Sb3GaS3Se3 in R3, rhombohedral
functional: DFT-PBEsol
theoretical band gap: 0.67 eV

Co4Ga3Ge in P4/mmm, tetragonal
functional: HSE12s
mean density of states in a window of roughly ±0.2 eV centred on EF: 0.347 states/eV per atom
spin polarization near the Fermi level: -40.97 %
largest atomic spin magnetic moment: 2.007 μB

HgAg2I4 in I-42m
functional: DFT-PBEsol
heat of formation: -0.42 eV/atom

Ruddlesden-Popper Ba2ZrO4
functional: DFT-HSE06
theoretical band gap: 4.62 eV